First-principles data

Crystal  Space group  Functional  Result
AlCoGeRu  P4mm  MACE-MPA-0 (machine-learned potential)  lowest optical phonon frequency at Γ (imaginary shown as negative) 139.2 cm⁻¹
SnGe2O6  C222  HSE06@PBE  computed E_g 4.14 eV